Calculated properties

LAK ΔSCF on r2SCAN geometries predicts that a hydroxyl's O at interstitial H (charge -1; with two electrons trapped on metals) in In-Zn-O in the amorphous phase (In:Zn at. ratio 1:5) (remark: a learned potential made the glass; without the cell's charged background, about 0.2 eV higher per unit of positive charge; most sites may ionize in a larger cell; some sites include a lasting rearrangement of the glass; most sites are probably less stable than at charge +1) has an O 1s ⟨ΔEb⟩ over 8 sites (zero at the mean O binding energy of the film without defects) of 1.12 eV, a shift in O 1s core-electron binding energy (ΔCEBE) from the O average of the film without defects, minimum of 8 sites of 0.23 eV, an O 1s chemical shift with respect to the average O 1s binding energy in the defect-free film, highest of 8 sites of 1.55 eV, a mean O 1s binding-energy shift of the 3 sites coordinated by 1 In and 2 Zn, referenced to the mean for O in the defect-free film of 1.32 eV and an O 1s ⟨ΔEb⟩ over the 3 sites with bonds to 3 Zn (zero at the mean O binding energy of the film without defects) of 1.09 eV.

PBEsol ΔSCF on r2SCAN+rVV10 geometries predicts that an O atom (in HMoO3; bonded to H and Mo; accepting an H bond from O, donating an H bond to O) of the adsorbed product of the step O-MoO2Cl* + H2O → O-MoO2(OH)* + HCl (earlier: MoO2Cl2 binds at O-H and loses Cl as HCl) on amorphous InGaZnO4 with a surface OH density of 6.9 nm⁻² (at a coverage of 0.86/nm²) (remark: not checked against measurements; one small patch, and a learned potential made the glass; the surface is metastable, as it has a lower form; the product may have lower forms) has an O 1s binding energy minus that of O bonded to Mo in gaseous MoO2Cl2 of -2.02 eV.

HSE06 ΔSCF on r2SCAN geometries predicts that the Ge–N complex (GeGa–NO) in monoclinic Ga2O3 (charge 0, on the Ga site with 4 O at 1.84 to 1.87 Å and the O site with 4 Ga at 1.87 to 2.07 Å, atom: O with 1 Ge at 1.80 Å and 2 Ga at 1.88 to 1.99 Å, 1.8 Å from the defect) (remark: such values missed their lab check) has an O 1s binding energy shift with respect to the corresponding site in the pristine bulk of 0.55 eV and an O 1s XPS chemical shift vs. the mean of all oxygen sites in the defect-free crystal of 0.68 eV.

r2SCAN ΔSCF on HSE06 geometries predicts that an O atom (bonded to 2 Si at 1.62 Å with an angle of 132°; 5.5 Å into the amorphous SiO2 from the interface) in a stack of nitrided SiO2 on 4H-SiC(11-20) (remark: atoms' shifts narrowly missed their lab check; one small model of the interface) has an O 1s CLS vs. mean BE inside a-SiO2 of 0.04 eV.

HSE06 ΔSCF on r2SCAN geometries gives an O atom (neighbours In at 2.05 Å (which has 4 O), Zn at 2.12 Å (4 O), Zn at 2.14 Å (5 O), Zn at 2.19 Å (5 O); 2.74 Å from the defect) at an O vacancy (charge 0; the missing O was bonded to 1 In and 3 Zn; nearest metals In at 1.7 Å, Zn at 1.8 Å, Zn at 1.9 Å, Zn at 2.3 Å and Zn at 3.4 Å) in In-Zn-O in the amorphous phase (In:Zn at. ratio 1:3) (remark: not checked against measurements; a learned potential made the glass) an O 1s BE shift vs. mean O BE of the defect-free film of 0.12 eV.

r2SCAN ΔSCF on HSE06 geometries gives an O atom (bonded to 2 Hf at 1.94 to 1.97 Å with an angle of 148°; 1.5 Å into the amorphous HfO2 from the SiO2/HfO2 interface nearest the channel's upper face) in a stack of HfO2/SiO2/Si(001) structure with nitridation of the SiO2 layer (remark: atoms' shifts narrowly missed their lab check; one small model of the interface; includes this model's interface dipole) an O 1s BE shift (vs. mean line inside the a-SiO2 on top of the channel) of -2.00 eV.

r2SCAN ΔSCF on r2SCAN+rVV10 geometries gives a surface O atom (bonded to H and 2 La, and to Mo of the adsorbate; donating an H bond to O; 0.3 Å below the adsorbate-free surface's top heavy atom) beside the adsorbed product of the step O-H* + MoO2Cl2 → O-MoO2Cl* + HCl on hydroxyl-terminated hexagonal La2O3(0001) with a surface OH density of 10.0 nm⁻² (at a coverage of 0.83/nm²) (remark: its lab check passed, but had no case like this; one of several forms of this termination; the surface is metastable, as it has a lower form; the substrate's O line converged slowly; the product may have lower forms; a little less sure, as it converged slowly) a XPS chemical shift of O 1s from the substrate component of 3.20 eV and an O 1s final-state shift vs. the substrate line of 1.06 eV.

r2SCAN ΔSCF predicts that an O atom (neighbours Zn at 1.89 Å (which has 4 O), In at 2.05 Å (5 O), In at 2.07 Å (6 O)) in amorphous multicomponent oxide with In, Ga and Zn cations in a mole ratio of 2:2:1 (defect-free, melt-quenched sample 2) (remark: not checked against measurements; a learned potential made the glass) has an O 1s BE shift vs. mean O BE of the defect-free film of -0.75 eV.

r2SCAN ΔSCF on r2SCAN+rVV10 geometries predicts that an O atom (in OH; bonded to H, and to Si of the surface; donating an H bond to O) of reacted H2O2 (split into CH4O (with CH3 from the slab, with no bond to the surface) and OH (on Si)) on (101) surface of α-cristobalite SiO2 bearing 2.4 trimethylsiloxy and 2.4 OH groups per square nanometer (at a coverage of 0.61/nm²) (remark: not checked against measurements; one of several forms of this termination; other products may be lower) has a ΔBE(O 1s) vs. O bonded to H and O in H2O2(g) of -4.63 eV, an initial-state part of the O 1s shift (relative to O bonded to H and O in gaseous H2O2) of -2.97 eV and a final-state (screening) part of the O 1s shift (relative to O bonded to H and O in gaseous H2O2) of -1.66 eV.

LAK ΔSCF on r2SCAN geometries gives an O atom (of a hydroxyl; neighbours Zn at 2.03 Å (which has 3 O), In at 2.18 Å (5 O), In at 2.36 Å (6 O); H at 1.002 Å; 1.0 Å from the defect) at interstitial H (charge -1; as a hydroxyl; nearest metals Zn at 2.4 Å, In at 2.6 Å, Zn at 2.6 Å, In at 2.7 Å and Zn at 2.9 Å) in amorphous multicomponent oxide with In, Ga and Zn cations in a mole ratio of 5:1:3 (remark: a learned potential made the glass; it may ionize in a larger cell; metals trap two of the electrons, and in HSE06 such forms are almost never as stable as charge +1; includes a lasting rearrangement of the glass; without the cell's charged background, about 0.2 eV higher per unit of positive charge) an O 1s BE shift vs. mean O BE of the defect-free film of 0.98 eV.

HSE06 ΔSCF on r2SCAN geometries gives an O atom (of a hydroxyl; neighbours Zn at 2.09 Å (which has 4 O), In at 2.32 Å (6 O), In at 2.39 Å (5 O); H at 0.968 Å; 0.97 Å from the defect) at interstitial H (charge +1; as a hydroxyl; nearest metals Zn at 2.6 Å, In at 2.7 Å, In at 2.7 Å, In at 2.9 Å and Zn at 2.9 Å) in amorphous multicomponent oxide with In, Ga and Zn cations in a mole ratio of 5:1:6 (remark: a learned potential made the glass; without the cell's charged background, about 0.2 eV higher per unit of positive charge) an O 1s BE shift vs. mean O BE of the defect-free film of 2.00 eV.

HSE06 ΔSCF on r2SCAN geometries gives an O atom (of a hydroxyl; neighbours Ga at 2.02 Å (which has 3 O), In at 2.19 Å (5 O), In at 2.29 Å (7 O); H at 1.043 Å; 1.04 Å from the defect) at interstitial H (charge -1; as a hydroxyl; nearest metals Ga at 2.4 Å, In at 2.7 Å, In at 2.7 Å, In at 2.8 Å and In at 2.8 Å) in amorphous multicomponent oxide with In, Ga and Zn cations in a mole ratio of 2:1:1 (remark: a learned potential made the glass; metals trap two of the electrons, and in HSE06 such forms are almost never as stable as charge +1; without the cell's charged background, about 0.2 eV higher per unit of positive charge) an O 1s BE shift vs. mean O BE of the defect-free film of 0.56 eV.

HSE06 ΔSCF on r2SCAN geometries gives the As–O complex (As_Si–O_i) in 4H-SiC (4H polytype, charge +1, on the Si site with 4 C at 1.88 to 1.89 Å and the C site with 4 Si at 1.88 to 1.90 Å, atom: O with 1 C at 1.38 Å and 2 Si at 1.60 to 2.05 Å, part of the defect) (remark: such values missed their lab check) an O 1s BE shift referenced to the oxygen-on-carbon defect with charge +2 of -1.66 eV.

PBEsol ΔSCF on r2SCAN geometries gives an O atom (bonded to 3 Zr at 2.08 to 2.22 Å; 4.0 Å into the amorphous ZrO2 from the electrode's outer plane) in a stack of TiN(001)/a-ZrO2/TiN(001) stack with 5.2 extra O atoms per nm² (remark: atoms' shifts narrowly missed their lab check; one small model of the interface; the shift's zero is unsure by a few tenths of an eV) an O 1s binding energy shift relative to the average in amorphous ZrO2 at 3 to 5.5 Å from the metal of -0.26 eV, an initial-state O 1s CLS relative to the average line 3 to 5.5 Å into the amorphous ZrO2 from the metal of -0.12 eV and a screening contribution to the O 1s binding energy shift relative to the average at 3–5.5 Å from the metal in amorphous ZrO2 of -0.14 eV.

PBEsol ΔSCF on r2SCAN geometries predicts that Ru on Hf's site in monoclinic HfO2 [P21/c] (charge -2, atom: O with 3 Hf at 2.06 to 2.11 Å, 2.9 Å from the defect) (remark: such values missed their lab check) has an O 1s binding energy shift with respect to the corresponding site in the pristine bulk of -1.10 eV and an O 1s XPS chemical shift vs. the mean of all oxygen sites in the defect-free crystal of -0.86 eV.

HSE06 ΔSCF on r2SCAN geometries gives the O atom (of those within 4 Å) whose 1s level changes most at an O vacancy (charge 0) in Ga-Zn-O in the amorphous phase (Ga:Zn at. ratio 1:2) (remark: not checked against measurements; a learned potential made the glass; some sites include a lasting rearrangement of the glass) an O 1s ⟨ΔEb⟩ over 7 sites (zero at the mean O binding energy of the film without defects) of -0.03 eV, a shift in O 1s core-electron binding energy (ΔCEBE) from the O average of the film without defects, minimum of 7 sites of -0.97 eV, an O 1s chemical shift with respect to the average O 1s binding energy in the defect-free film, highest of 7 sites of 1.14 eV and a 1σ width of the O 1s core-level shift (CLS) distribution for 7 sites of 0.74 eV.